pyrite-type lead dioxide, Al replacing Pb (Al_Pb), site fraction 1/16 by GAM (remark: doubtful: the cell isn't fully relaxed) → cell spin magnetic moment 0.095 μB, largest on-site spin moment 0.016 μB
ordered Ga2.5Al0.5N2P in R3, no. 146, neutral N self-interstitial (N_i), periodic cell with 24 atoms by PBEsol → cell spin magnetic moment 1 μB, largest on-site spin moment 0.312 μB